crystal	symmetry	theory	calculated band gap [eV]
C14H20MnN2O10	No. 2	HSE06	3.74
K2MgSi3O8	No. 1	HSE06	6.23